{"compound": "Ba3Mn4Ni2P6", "space_group": "P-3m1, No. 164", "method": "DFT-r2SCAN", "net magnetic moment μ [μB/atom]": 0.00}
{"compound": "CaNi2P2", "space_group": "I4/mmm", "method": "DFT-PBE", "net magnetic moment μ [μB/atom]": 0.00}
{"compound": "Tm4O5Te", "space_group": "P-3m1, No. 164", "method": "DFT-r2SCAN", "remark": "4f moments left out", "net magnetic moment μ [μB/atom]": 0.00}
{"compound": "Fe8Ge3O16", "space_group": "Cm, No. 8", "method": "r²SCAN+U", "net magnetic moment μ [μB/atom]": 0.00}
{"compound": "Pb2BeO3", "space_group": "R32, No. 155", "method": "r²SCAN+rVV10", "net magnetic moment μ [μB/atom]": 0.00}
{"compound": "Ba2Ce2O5", "space_group": "Pbam, No. 55", "method": "r²SCAN+U", "remark": "the magnetic order is undecided", "net magnetic moment μ [μB/atom]": 0.00}
{"compound": "PdF4", "space_group": "Cmce, No. 64", "method": "r²SCAN+rVV10", "net magnetic moment μ [μB/atom]": 0.00}
{"compound": "Li2ZrBr4Cl2", "space_group": "C2/m", "method": "DFT-r2SCAN", "net magnetic moment μ [μB/atom]": 0.00}
{"compound": "Ru2P", "space_group": "Pnma", "method": "DFT-r2SCAN", "net magnetic moment μ [μB/atom]": 0.00}
{"compound": "TlAgS", "space_group": "Pnma, No. 62", "method": "r²SCAN+rVV10", "net magnetic moment μ [μB/atom]": 0.00}
{"compound": "vacancy-ordered double perovskite Rb2SnI6", "space_group": "P4/mnc, No. 128", "method": "DFT-r2SCAN", "net magnetic moment μ [μB/atom]": 0.00}
{"compound": "MgGe2F6", "space_group": "C2/c, No. 15", "method": "DFT-PBE", "net magnetic moment μ [μB/atom]": 0.00}
{"compound": "LaRuSi", "space_group": "P4/nmm", "method": "rev-vdW-DF2", "net magnetic moment μ [μB/atom]": 0.00}
{"compound": "Li8SnAs", "space_group": "P-3m1", "method": "DFT-PBE", "net magnetic moment μ [μB/atom]": 0.00}
{"compound": "NiAsP", "space_group": "Cc, No. 9", "method": "DFT-r2SCAN", "net magnetic moment μ [μB/atom]": 0.00}
{"compound": "CsPaTe3", "space_group": "P6_3/mmc, No. 194", "method": "r²SCAN+rVV10", "net magnetic moment μ [μB/atom]": 0.00}
{"compound": "TaReTe4", "space_group": "Pmma, No. 51", "method": "r²SCAN+rVV10", "net magnetic moment μ [μB/atom]": 0.00}
{"compound": "NiCuBeSi", "space_group": "P4/nmm, No. 129", "method": "DFT-r2SCAN", "net magnetic moment μ [μB/atom]": 0.00}
{"compound": "Ni(NH3)2Cl2", "space_group": "C2/m, No. 12", "method": "HSE06+D3", "net magnetic moment μ [μB/atom]": 0.00}
{"compound": "RbAgC2", "space_group": "P-6m2", "method": "DFT-r2SCAN", "net magnetic moment μ [μB/atom]": 0.00}
{"compound": "Ca9Ag", "space_group": "Cmcm", "method": "DFT-PBE", "net magnetic moment μ [μB/atom]": 0.00}
{"compound": "ScMoBr6", "space_group": "Pmma, No. 51", "method": "r²SCAN+U", "net magnetic moment μ [μB/atom]": 0.00}
{"compound": "Mg3Sc2Si3O12", "space_group": "I-42d, No. 122", "method": "DFT-r2SCAN", "net magnetic moment μ [μB/atom]": 0.00}
{"compound": "Tc3S2Br5", "space_group": "R3, No. 146", "method": "r²SCAN+rVV10", "net magnetic moment μ [μB/atom]": 0.00}